Q: What does DFT-PBEsol give for CN₂Ta₆ [P-31m]?
A: The electronic density of states near the Fermi level (within about 0.4 eV) is 0.322 states/eV per atom.

Q: What does DFT (LDA) give for B2 AlCo [Pm-3m]?
A: The electronic density of states near the Fermi level (within about 0.4 eV) is 0.482 states/eV per atom.